{"formula": "tetragonal potassium azide", "xc": "HSE", "calculated band-gap energy [eV]": 5.56}
{"formula": "Si4Se5SO2", "sg": "C2, monoclinic", "xc": "r²SCAN+D3(BJ)", "remark": "doubtful: it includes the strain energy of another functional's geometry", "alloy formation enthalpy from the C2 parent compounds Si2S3O and Si2Se3O [meV per atom]": 0.790}